DFT results

formula, space group, case, method, result
monoclinic NbS2Br2, C2/m, "2D sheet, thickness of 3 layers", HSE06+D3, conduction band minimum below the vacuum level 3.68 eV
rhombohedral MoAl5, R-3c, "lithium on the molybdenum site (Li_{Mo}), substitution level 1/8", r²SCAN+SOC, electronic density of states near the Fermi level (within about 0.4 eV) 0.278 states/eV per atom